DFT results

HSE predicts that the complex formed by B incorporated on the Ga sublattice and a Ga vacancy in zincblende gallium monoarsenide (charge -1, spin 1, about Cs symmetry, nucleus: As with 4 Ga at 2.45 to 2.48 Å, 6.87 Å from the atom with the most spin, mean of 2 alike) (remark: the isotropic part lacks core polarization; in a test radical the isotropic part was over 25% off the all-electron value) has a smallest-magnitude principal value of the ⁷⁵As hyperfine tensor of 0.37 MHz, an arsenic-75 hyperfine tensor eigenvalue with the middle absolute value of 0.76 MHz and an arsenic-75 hyperfine tensor eigenvalue with the largest absolute value of 26.1 MHz.